formula, space group, theory, density of states within about 0.4 eV of the Fermi level [states/eV per atom]
orthorhombic WSnS2Te2, Imm2, GGA-PBEsol, 0.451